When Zn on Ga's site at the inversion domain boundary of the type IDB* on (10-10) in GaN (space group P63mc) (charge -1) is calculated with r²SCAN, the net atomic charge of Zn from Bader analysis, site nearest the fault plane is 1.12 e, the nearest-neighbour distance of Zn at the site closest to the fault plane is 1.987 Å, the QTAIM charge of Zn at a site remote from the fault is 1.12 e and the dNN(Zn) far from the fault is 2.018 Å. When a surface Zn atom (bonded to 3 O; 1.7 Å below the adsorbate-free surface's top heavy atom) beside intact adsorbed SiMe3(NHSiMe3) on clean amorphous InGaZnO₄ (coverage = 0.86/nm2) is calculated with r2SCAN on r2SCAN+rVV10 geometries (remark: one small patch, and a learned potential made the glass; a bond of the surface opens), the ground-state q_Bader(Zn) is 1.24 e and the Bader charge of Zn with the core hole (hole charge included) is 1.80 e. We ran r²SCAN on interstitially incorporated Zn in amorphous Al₂O₃ (q = +2, mean over supercells) (remark: a learned potential made the glass) and found that its Bader charge of Zn at the start of migration is 1.33 e, its M_tot (initial state of migration) is 0 Bohr magnetons, its d_min(Zn–X), X = any atom, migration initial state is 1.91 Å and its strain energy of the amorphous host at the initial state of the hop is 2.62 eV. We ran r2SCAN on r2SCAN+rVV10 geometries on a surface Zn atom (bonded to 4 O, and to N of the adsorbate; 0.7 Å below the adsorbate-free surface's top heavy atom) beside the adsorbed product of the step O-H* + Sn(NMe2)4 → O-Sn(NMe2)3* + HNMe2 on hydroxyl-terminated wurtzite ZnO(0001) with bridging OH at a surface density of 5.6 nm⁻² (coverage = 0.92/nm2) (remark: the slab has an unscreened polarization field; the product may have lower forms) and found that its ground-state q_Bader(Zn) is 1.34 e and its Bader charge of Zn with the core hole (hole charge included) is 1.88 e. We ran r2SCAN+rVV10 on single Zn atom on free-standing monolayer 1H-WS₂ with a single W vacancy (adatom at its binding site) and found that its q_Bader(Zn) is 0.99 e, its Zn magnetic moment (Hirshfeld) is 0.00 Bohr magnetons, its total spin moment M_tot is 0 Bohr magnetons, its r_min(Zn–S) is 2.47 Å and its r_min(Zn–W) is 3.21 Å. When migration of the zinc interstitial in cubic tungsten mononitride (space group No. 221) is calculated with r²SCAN, the net atomic charge of Zn from Bader analysis, lowest-energy state is 1.22 e, the magnetic moment of Zn in the lowest-energy state is 0.0 Bohr magnetons, the defect-induced volume change upon relaxation, lowest-energy state is 7.8 Å^3 and the d_min(Zn-N) in the lowest-energy configuration is 2.08 Å. We ran r²SCAN on a vacancy–zinc defect pair (v_O–Zn_Al) in α-alumina (space group No. 167) (charge +1, atom: Zn with 5 O at 1.91 to 2.10 Å, part of the defect) and found that its Zn Bader charge q (ground state) is 1.29 e. We ran r²SCAN on substitutional Zn on the Ga site at the (111) intrinsic stacking fault in cubic gallium antimonide (space group No. 216) (q = -1) and found that its net atomic charge of Zn from Bader analysis, site nearest the fault plane is 0.34 e, its nearest-neighbour distance of Zn at the site closest to the fault plane is 2.623 Å, its QTAIM charge of Zn at a site remote from the fault is 0.33 e and its dNN(Zn) far from the fault is 2.617 Å. We ran r²SCAN on Zn on Al's site next to interstitial H in wurtzite AlN (space group P63mc) (charge 0, atom: Zn with 1 H at 1.78 Å and 4 N at 1.94 to 2.43 Å, part of the defect) and found that its Zn Bader charge q (ground state) is 1.01 e. When Zn substituting for B at the (111) coherent twin boundary in cubic boron nitride (space group No. 216) (rotational twin, charge state -1) is calculated with r²SCAN, the net atomic charge of Zn from Bader analysis, site nearest the fault plane is 1.14 e, the nearest-neighbour distance of Zn at the site closest to the fault plane is 1.817 Å, the QTAIM charge of Zn at a site remote from the fault is 1.14 e and the dNN(Zn) far from the fault is 1.815 Å. When a Zn atom (bonded to 2 C, and to 2 Ru of the surface) of intact adsorbed ZnMe2 on bare RuAl(110) (coverage 1.00 per nm²) is calculated with r2SCAN on r2SCAN+rVV10 geometries (remark: at best metastable, as a reacted form is lower), the ground-state q_Bader(Zn) is 0.61 e, the Bader charge of Zn with the core hole (hole charge included) is 0.99 e and the core-hole-induced increase in the adsorbate's Bader electron count (overestimates CT) is 0.67. When a Zn atom (in C2H5Zn; bonded to C, and to 3 Mo of the surface) of the adsorbed product of the step ZnEt2 → ZnEt* + Et* on Mo(110) (clean surface) (coverage = 0.89/nm2) is calculated with r2SCAN on r2SCAN+rVV10 geometries (remark: the product may have lower forms), the ground-state q_Bader(Zn) is 0.21 e, the Bader charge of Zn with the core hole (hole charge included) is 0.37 e and the core-hole-induced increase in the adsorbate's Bader electron count (overestimates CT) is 0.88. We ran r²SCAN on a zinc–antimony defect pair (Zn_Sn–Sb_Sn) in rutile tin dioxide (space group No. 136) (charge -1, atom: Zn with 6 O at 2.07 to 2.18 Å, part of the defect) and found that its Zn Bader charge q (ground state) is 1.43 e. When Zn_Ag at the unstable stacking fault along the 1/6[112̄] slip path on (111) in cubic silver (space group No. 225) is calculated with r²SCAN, the net atomic charge of Zn from Bader analysis, site nearest the fault plane is 0.31 e, the nearest-neighbour distance of Zn at the site closest to the fault plane is 2.793 Å, the QTAIM charge of Zn at a site remote from the fault is 0.31 e, the dNN(Zn) far from the fault is 2.873 Å and the relaxation volume far from the fault is -3.1 Å^3. We ran r2SCAN on r2SCAN+rVV10 geometries on a Zn atom (in C2H5Zn; bonded to C, and to 3 N and Si of the surface) of reacted ZnEt2 (split into C2H5Zn (on N and Si) and C2H5 (on Si)) on pristine (0001) facet of β-phase Si₃N₄ (coverage = 0.67/nm2) (remark: the surface is metastable, as it has a lower form; other products may be lower; less sure, as electrons probably drifted into a level that the hole pulls down) and found that its Bader charge of Zn with the core hole (hole charge included) is 1.61 e and its core-hole-induced increase in the adsorbate's Bader electron count (overestimates CT) is 0.44. We ran r2SCAN on r2SCAN+rVV10 geometries on a Zn atom (bonded to 2 C, and to O of the surface) of intact adsorbed ZnEt2 on pristine MgO(100) (coverage = 0.71/nm2) and found that its ground-state q_Bader(Zn) is 0.80 e, its Bader charge of Zn with the core hole (hole charge included) is 1.33 e and its core-hole-induced increase in the adsorbate's Bader electron count (overestimates CT) is 0.16.